Computed values

| crystal | case | theory | remark | result |
|---|---|---|---|---|
| gaseous RhCp(CO)(NMe3) | name: carbonyl(cyclopentadienyl)(trimethylamine)rhodium | ωB97M-V//ωB97X-D3(BJ) | - | proportion of Rh 4d character in the vertically ionised molecular orbital 50 %; proportion of C 2p character in the vertically ionised molecular orbital 42 %; proportion of O 2p character in the vertically ionised molecular orbital 4 %; RMS radius of the vertically ionized orbital 1.9 angstrom |
| gaseous Rh(OH)3 | name: trihydroxorhodium | ωB97M-V//ωB97X-D3(BJ) | - | proportion of Rh 4d character in the vertically ionised molecular orbital 75 %; proportion of Rh 5s character in the vertically ionised molecular orbital 13 %; proportion of O 2p character in the vertically ionised molecular orbital 10 %; RMS radius of the vertically ionized orbital 1.2 angstrom |
| gaseous Rh(OAc)3 | name: tris(acetato)rhodium | ωB97M-V//ωB97X-D3(BJ) | - | proportion of Rh 4d character in the vertically ionised molecular orbital 79 %; proportion of O 2p character in the vertically ionised molecular orbital 19 %; RMS radius of the vertically ionized orbital 1.3 angstrom |
| gaseous Rh(thd) | name: (2,2,6,6-tetramethyl-3,5-heptanedionato)rhodium | ωB97M-V//ωB97X-D3(BJ) | a ground state's spin is unsure; spin-contaminated | proportion of Rh 4d character in the vertically ionised molecular orbital 85 %; proportion of Rh 5s character in the vertically ionised molecular orbital 7 %; proportion of O 2p character in the vertically ionised molecular orbital 6 %; RMS radius of the vertically ionized orbital 1.2 angstrom |
| gaseous Rh(acac)(CO) | name: (acetylacetonato)(carbonyl)rhodium | ωB97M-V//ωB97X-D3(BJ) | - | proportion of Rh 4d character in the vertically ionised molecular orbital 83 %; proportion of Rh 5s character in the vertically ionised molecular orbital 9 %; proportion of O 2p character in the vertically ionised molecular orbital 4 %; RMS radius of the vertically ionized orbital 1.2 angstrom |
| gaseous RhFCl2 | name: dichlorofluororhodium | ωB97M-V//ωB97X-D3(BJ) | - | proportion of Rh 4d character in the vertically ionised molecular orbital 52 %; proportion of Cl 3p character in the vertically ionised molecular orbital 45 %; RMS radius of the vertically ionized orbital 1.5 angstrom |
| gaseous Rh(NMe2)2 | name: bis(dimethylamido)rhodium | ωB97M-V//ωB97X-D3(BJ) | spin-contaminated | proportion of Rh 4d character in the vertically ionised molecular orbital 51 %; proportion of Rh 5s character in the vertically ionised molecular orbital 33 %; proportion of N 2p character in the vertically ionised molecular orbital 11 %; RMS radius of the vertically ionized orbital 1.5 angstrom |
| gaseous Rh(iPr-amd) | name: (N,N'-diisopropylacetamidinato)rhodium | ωB97M-V//ωB97X-D3(BJ) | a ground state's spin is unsure; spin-contaminated | proportion of Rh 4d character in the vertically ionised molecular orbital 83 %; proportion of Rh 5s character in the vertically ionised molecular orbital 8 %; proportion of N 2p character in the vertically ionised molecular orbital 6 %; RMS radius of the vertically ionized orbital 1.3 angstrom |
| gaseous Rh(OAc) | name: (acetato)rhodium | ωB97M-V//ωB97X-D3(BJ) | - | proportion of Rh 4d character in the vertically ionised molecular orbital 96 %; proportion of O 2p character in the vertically ionised molecular orbital 4 %; RMS radius of the vertically ionized orbital 1.0 angstrom |
| gaseous RhHF2 | name: difluorohydridorhodium | ωB97M-V//ωB97X-D3(BJ) | - | proportion of Rh 4d character in the vertically ionised molecular orbital 70 %; proportion of F 2p character in the vertically ionised molecular orbital 16 %; proportion of Rh 5s character in the vertically ionised molecular orbital 8 %; proportion of H 1s character in the vertically ionised molecular orbital 5 %; RMS radius of the vertically ionized orbital 1.2 angstrom |
| gaseous Rh(OH)2 | name: dihydroxorhodium | ωB97M-V//ωB97X-D3(BJ) | - | proportion of Rh 4d character in the vertically ionised molecular orbital 52 %; proportion of Rh 5s character in the vertically ionised molecular orbital 26 %; proportion of O 2p character in the vertically ionised molecular orbital 19 %; RMS radius of the vertically ionized orbital 1.4 angstrom |